Calculated properties

cubic perovskite CsHgF3, +2.4% biaxial strain in the (001) plane by GW (G0W0@LDA) => calculated smallest direct gap 4.763 eV
LuBO3 (Pnma, no. 62), at 3 GPa by HSEsol => calculated smallest direct gap 6.562 eV
NaLi2CuTiSe4 (P-42m) by hybrid DFT (HSE06) => calculated smallest direct gap 2.960 eV
ordered Sc0.5In0.5N (R-3m, no. 166) by HSEsol => calculated smallest direct gap 3.428 eV